Simulation summary

Sr2CeCrO6 (No. 14) by r²SCAN+U -> spin splitting between the valence band edges 0.71 eV, absolute difference between majority- and minority-spin CBM energies 1.14 eV
CaEu(OH)2Cl2 (P3m1) by DFT (r2SCAN) -> spin splitting between the valence band edges 4.95 eV, absolute difference between majority- and minority-spin CBM energies 0.16 eV
NiMn3Cr2(PO4)6 (No. 1) by r²SCAN+U -> spin splitting between the valence band edges 0.75 eV, absolute difference between majority- and minority-spin CBM energies 0.61 eV
La6OsO12 (No. 148) by DFT (r2SCAN) -> spin splitting between the valence band edges 1.16 eV, absolute difference between majority- and minority-spin CBM energies 0.59 eV
CuNiFe2Cr8S16 (No. 160) by DFT (r2SCAN) -> spin splitting between the valence band edges 0.12 eV, absolute difference between majority- and minority-spin CBM energies 0.66 eV
Ag3RuF6 (No. 14) by DFT (r2SCAN) -> spin splitting between the valence band edges 0.34 eV, absolute difference between majority- and minority-spin CBM energies 0.03 eV
Ca(VO)2(PO4)2·4H2O (No. 1) by r²SCAN+U -> spin splitting between the valence band edges 1.48 eV, absolute difference between majority- and minority-spin CBM energies 0.75 eV
Np(SeO3)2 (No. 14) by r²SCAN+U -> spin splitting between the valence band edges 0.37 eV, absolute difference between majority- and minority-spin CBM energies 0.93 eV
BiCmBr6 (No. 5) by r²SCAN+rVV10 -> spin splitting between the valence band edges 0.10 eV, absolute difference between majority- and minority-spin CBM energies 0.49 eV
AcNiReO6 (No. 149) by r²SCAN+U -> spin splitting between the valence band edges 0.44 eV, absolute difference between majority- and minority-spin CBM energies 0.07 eV
Rb2MnS3 (Cmce) by r²SCAN+rVV10 -> spin splitting between the valence band edges 0.49 eV, absolute difference between majority- and minority-spin CBM energies 1.08 eV
Pu2Br3Cl (No. 12) by r²SCAN+U -> spin splitting between the valence band edges 4.27 eV, absolute difference between majority- and minority-spin CBM energies 0.51 eV
CsCdPuTe3 (Cmcm) by r²SCAN+rVV10 -> spin splitting between the valence band edges 0.64 eV, absolute difference between majority- and minority-spin CBM energies 1.24 eV
K2NaGeF8 (No. 2) by DFT (r2SCAN) -> spin splitting between the valence band edges 0.07 eV, absolute difference between majority- and minority-spin CBM energies 4.71 eV
TlPb2NpBr8 (P2/m) by r²SCAN+U -> spin splitting between the valence band edges 0.55 eV, absolute difference between majority- and minority-spin CBM energies 0.06 eV
Fe2OF3 (C2) by r²SCAN+U -> spin splitting between the valence band edges 1.43 eV, absolute difference between majority- and minority-spin CBM energies 2.42 eV
Ra2CuBr6 (No. 14) by r²SCAN+U+rVV10 -> spin splitting between the valence band edges 0.13 eV, absolute difference between majority- and minority-spin CBM energies 3.45 eV
Cs4NpF10 (No. 87) by r²SCAN+U -> spin splitting between the valence band edges 0.03 eV, absolute difference between majority- and minority-spin CBM energies 0.85 eV
C13H9CoNO5 (No. 15) by r²SCAN+rVV10 -> spin splitting between the valence band edges 0.60 eV, absolute difference between majority- and minority-spin CBM energies 0.27 eV
C8H16Cl2CuHg2N8 (P-1) by r²SCAN+rVV10 -> spin splitting between the valence band edges 1.05 eV, absolute difference between majority- and minority-spin CBM energies 1.11 eV
RbTl2PuCl6 (No. 14) by r²SCAN+U -> spin splitting between the valence band edges 1.17 eV, absolute difference between majority- and minority-spin CBM energies 1.49 eV
Sr2Ti2O5 (Cc) by r²SCAN+U -> spin splitting between the valence band edges 2.96 eV, absolute difference between majority- and minority-spin CBM energies 0.18 eV
LiFeP3O9 (P212121) by r²SCAN+U -> spin splitting between the valence band edges 1.65 eV, absolute difference between majority- and minority-spin CBM energies 0.38 eV
K2Pu2ZrSe6 (C2/m) by r²SCAN+rVV10 -> spin splitting between the valence band edges 1.28 eV, absolute difference between majority- and minority-spin CBM energies 0.47 eV